First-principles data

Crystal  Symmetry  Functional  d ln M/d ln V  Hydrostatic bulk modulus [GPa]
monoclinic MoTiF6  C2/m, no. 12  r2SCAN+U  0.03  37.7
K2Cu2Br5  Ima2  r2SCAN+rVV10  0.31  25.5